According to r²SCAN ΔSCF on r²SCAN+rVV10 geometries, a C atom (in a molecule with no bond to the surface; bonded to 2 H, N and C) of intact adsorbed HNEtMe on SiO₂(101) (α-cristobalite, single SiOH: 4.9 nm⁻²) (adsorption density 0.61 nm⁻²) (remark: its lab check passed, but had no case like this; at best metastable, as a reacted form is lower) has a C 1s binding energy (referenced to the vacuum level of the adsorbate-free surface, calibrated to one measured line) of 291.63 eV.
According to PBEsol ΔSCF on r²SCAN+rVV10 geometries, a C atom (in C2CoNO3; bonded to O and Co; one of 2 alike) of the adsorbed product of the step Co(CO)3(NO) → Co(CO)2(NO)* + CO on HfO₂(1̄11) (monoclinic, hydroxylated, 2.3 terminal OH nm⁻² + 2.3 bridging OH nm⁻²) (adsorption density 0.76 nm⁻²) (remark: its lab check passed, but had no case like this; the product may have lower forms; less sure, as electrons probably drifted into a level that the hole pulls down) has a C 1s binding energy (referenced to the vacuum level of the adsorbate-free surface, calibrated to one measured line) of 292.00 eV.